zinc-blende InP [F-43m], In on P's site, net spin 2 μB at charge +2 and 3 μB at charge +1 by DD-r2SCAN + one-dimensional multiphonon theory with HSE06 coupling (remark: the spin is unsure; such values missed their lab check badly, and real capture can be far faster) => hole capture cross section by direct multiphonon emission at 300 K for the defect in charge state +1 4.6e-15 cm²
rutile TiO2 [P42/mnm], Fe on Ti's site, net spin 4 μB at charge 0 and 5 μB at charge -1 by HISS + one-dimensional multiphonon theory with HSE06 coupling (remark: a lower electronic state was found; depends on the cell's size; the host also self-traps holes; other routes probably dominate; such values missed their lab check badly, and real capture can be far faster) => hole capture cross section by direct multiphonon emission at 300 K for the defect in charge state -1 9.7e-18 cm²
wurtzite gallium nitride [P63mc], complex of substitutional Cd on the Ga site and a Ga vacancy (Cd_Ga–V_Ga), spin-polarized, total moment 2 μB at charge state -2 and 1 μB at charge state -3 by DD-r2SCAN + one-dimensional multiphonon theory with HSE06 coupling (remark: the pair isn't bound at some charges; such values missed their lab check badly, and real capture can be far faster) => electron capture cross section by direct multiphonon emission at 300 K for the defect in charge state -2 5.6e-22 cm²
IGZO (InGaZnO4) [P2/m], complex of substitutional Al on the Zn site and a Ga vacancy (Al_Zn–V_Ga), ordered cations, spin moment of 1 μB in the -1 charge state and 0 μB in the -2 charge state by HSE06 + one-dimensional multiphonon theory (remark: one charge is never the lowest (negative U); the same atoms are lower as another defect; the carrier changes its orbital on the way; from an extrapolated curve; such values missed their lab check badly, and real capture can be far faster) => hole capture cross section by direct multiphonon emission at 300 K for the defect in charge state -2 1.2e-14 cm², hole capture cross section by direct multiphonon emission at 150 K for the defect in charge state -2 1.6e-14 cm², hole capture cross section by direct multiphonon emission at 450 K for the defect in charge state -2 1e-14 cm², hole capture coefficient C_p at 300 K by direct multiphonon capture, initial charge state -2 9.4e-08 cm³/s, apparent activation energy E_σ for hole capture at charge -2, from the cross-section near 300 K -0.01 eV
magnesium oxide (MgO) [Fm-3m], substitutional Cu on the Mg site (Cu_Mg), spin-polarized, total moment 1 μB at charge state 0 and 0 μB at charge state -1 by r2SCAN + one-dimensional multiphonon theory with HSE06 coupling (remark: such values missed their lab check badly, and real capture can be far faster) => electron capture cross section by direct multiphonon emission at 300 K for the defect in charge state 0 5.5e-18 cm²
hexagonal boron nitride, B on the N site (B_N), spin-polarized, total moment 1 μB at charge state -1 and 0 μB at charge state -2 by HISS + one-dimensional multiphonon theory with HSE06 coupling (remark: one vibration describes it poorly; the repulsion is overstated; such values missed their lab check badly, and real capture can be far faster) => electron capture cross section by direct multiphonon emission at 300 K for the defect in charge state -1 2.1e-19 cm²
zinc-blende gallium arsenide [F-43m], substitutional Cu on the Ga site (Cu_Ga), spin-polarized, total moment 1 μB at charge state -1 and 0 μB at charge state -2 by DD-r2SCAN + one-dimensional multiphonon theory with HSE06 coupling (remark: from an extrapolated curve; other routes probably dominate; such values missed their lab check badly, and real capture can be far faster) => hole capture cross section by direct multiphonon emission at 300 K for the defect in charge state -2 1.3e-21 cm²
alpha-quartz SiO2 [P3221], Tc on Si's site, net spin 4 μB at charge -1 and 3 μB at charge -2 by DD-r2SCAN + one-dimensional multiphonon theory with HSE06 coupling (remark: the repulsion is overstated; depends on where the coupling is taken; such values missed their lab check badly, and real capture can be far faster) => electron capture cross section by direct multiphonon emission at 300 K for the defect in charge state -1 2.2e-19 cm²
3C-silicon carbide, substitutional Mo on the Si site (Mo_Si), spin-polarized, total moment 0 μB at charge state +2 and 1 μB at charge state +1 by r2SCAN + one-dimensional multiphonon theory with HSE06 coupling (remark: from an extrapolated curve; other routes probably dominate; such values missed their lab check badly, and real capture can be far faster) => electron capture cross section by direct multiphonon emission at 300 K for the defect in charge state +2 1.1e-23 cm²
beta-Si3N4 [P63/m], Ge on Si's site next to interstitial H, net spin 1 μB at charge -2 and 0 μB at charge -3, in a metastable form at charge -2 by HISS + one-dimensional multiphonon theory with HSE06 coupling (remark: it has rearranged away from the named sites; one charge is never the lowest (negative U); the pair isn't bound at some charges; the repulsion is overstated; such values missed their lab check badly, and real capture can be far faster) => electron capture cross section by direct multiphonon emission at 300 K for the defect in charge state -2 2.2e-20 cm²
HZO (HfZrO4) [Pc], substitutional Rh on the Hf site (Rh_Hf), spin-polarized, total moment 1 μB at charge state 0 and 0 μB at charge state -1 by DD-r2SCAN + one-dimensional multiphonon theory with HSE06 coupling (remark: the host also self-traps holes; from an extrapolated curve; other routes probably dominate; depends on where the coupling is taken; such values missed their lab check badly, and real capture can be far faster) => hole capture cross section by direct multiphonon emission at 300 K for the defect in charge state -1 1.7e-19 cm²
rutile GeO2 [P42/mnm], Mn on Ge's site, net spin 3 μB at charge 0 and 4 μB at charge -1 by HSE06 + one-dimensional multiphonon theory (remark: a lower electronic state was found; such values missed their lab check badly, and real capture can be far faster) => electron capture cross section by direct multiphonon emission at 300 K for the defect in charge state 0 6.6e-16 cm², electron capture cross section by direct multiphonon emission at 150 K for the defect in charge state 0 9.7e-16 cm², electron capture cross section by direct multiphonon emission at 450 K for the defect in charge state 0 5.1e-16 cm², nonradiative electron capture coefficient at 300 K, direct multiphonon emission, for a center initially in charge state 0 1.5e-08 cm³/s, E_a of the electron capture cross section around 300 K, defect initially in charge state 0 -0.02 eV
monoclinic hafnium oxide, complex of substitutional Si on the Hf site and substitutional W on the Hf site (Si_Hf–W_Hf), total spin moment of 1 μB in the +1 charge state and 2 μB in the 0 charge state, with a metastable structure in the 0 charge state by HSE06 + one-dimensional multiphonon theory (remark: other routes probably dominate; such values missed their lab check badly, and real capture can be far faster) => electron capture cross section by direct multiphonon emission at 300 K for the defect in charge state +1 4.4e-15 cm², electron capture cross section by direct multiphonon emission at 150 K for the defect in charge state +1 5.1e-15 cm², electron capture cross section by direct multiphonon emission at 450 K for the defect in charge state +1 5.3e-15 cm², nonradiative electron capture coefficient at 300 K, direct multiphonon emission, for a center initially in charge state +1 4.2e-08 cm³/s, E_a of the electron capture cross section around 300 K, defect initially in charge state +1 0.01 eV
hafnon (hafnium silicate), substitutional B on the Si site (B_Si), spin-polarized, total moment 2 μB at charge state +1 and 1 μB at charge state 0 by HISS + one-dimensional multiphonon theory with HSE06 coupling (remark: the same atoms are lower as another defect; the carrier changes its orbital on the way; from an extrapolated curve; such values missed their lab check badly, and real capture can be far faster) => hole capture cross section by direct multiphonon emission at 300 K for the defect in charge state 0 8.1e-15 cm²
w-aluminum nitride, substitutional Cr on the Al site (Cr_Al), spin-polarized, total moment 4 μB at charge state -1 and 5 μB at charge state -2 by r2SCAN + one-dimensional multiphonon theory with HSE06 coupling (remark: such values missed their lab check badly, and real capture can be far faster) => electron capture cross section by direct multiphonon emission at 300 K for the defect in charge state -1 4.6e-18 cm²
alpha-alumina [R-3c], substitutional Tc on the Al site (Tc_Al), spin-polarized, total moment 2 μB at charge state 0 and 1 μB at charge state -1 by r2SCAN + one-dimensional multiphonon theory with HSE06 coupling (remark: such values missed their lab check badly, and real capture can be far faster) => electron capture cross section by direct multiphonon emission at 300 K for the defect in charge state 0 3.8e-20 cm²